compound, space group, case, method, remark, formation energy per atom [eV per atom]
Cr1 Ti1 V1, #74, -, GGA-PBEsol, -, 0.2
Mn3 Nb2 Ta1, #139, -, MACE-MPA-0 (machine-learned potential), -, -0.2
ordered Zn₀.₇₅Hg₀.₂₅Se, #25, -, SevenNet-l3i5 (machine-learned potential), -, -0.6
CaPd3Si2, P6/mmm, -, LDA, doubtful: it includes the strain energy of another functional's geometry, -0.8
Ag1 Al1 Cd2 Se4, #1, "P1 site ordering, fraction of unlike pairs = 58%", MS2, doubtful: it includes the strain energy of another functional's geometry, -0.6
Hg1 S4 Sn3, #215, -, PET-OMAD-S (machine-learned potential), -, -0.1
ordered SnHgSe₁.₅Te₀.₅, #160, -, r²SCAN, doubtful: it includes the strain energy of another functional's geometry, -0.2
Cd1 Pb1 Rb2 Te4, #132, -, MS-B86bl, doubtful: it includes the strain energy of another functional's geometry, -0.5
Fe1 Ge1 Pb1, #57, -, MACE-MPA-0 (machine-learned potential), -, 0.2
Ga3 La3 Pd2 Rh1, #189, -, PET-OMAD-S (machine-learned potential), -, -0.9
Al1 As1 B3 N3, #25, -, RPA@r²SCAN, -, -0.6
In5N2As2Sb, R3m, -, PET-OMAD-S (machine-learned potential), -, 0.2
Ba3 Hf2 S7, #139, -, HSE, -, -2.1
Al1 Cu1 Mg2 Te4, #121, -, GGA-PBEsol, -, -0.5
Ge1 Pt3 W2, #8, -, PET-OMAD-S (machine-learned potential), -, -0.1
W2TiMoSe8, Pmm2, -, r²SCAN+rVV10, -, -0.7
CuGa2Te4, P-42m, -, HSE, -, -0.3
Pb1 Sb2 Sr2, #36, -, MACE-MPA-0 (machine-learned potential), -, -0.7
BaSrIr2Rh4In8, P2/m, -, r²SCAN, -, -0.4
Ga2 Ir2 Ni1 Si1 Ti3, #38, -, r²SCAN, -, -0.8
BeAg2SnTe3S, P1, -, MACE-MPA-0 (machine-learned potential), -, -0.3
BaCaHgAs2, Cmc21, -, LAK, doubtful: it includes the strain energy of another functional's geometry, -0.9
KLa2NbO6, C2/m, -, r²SCAN, -, -3.4
Hf6CSb, R-3, -, HSE, -, -0.4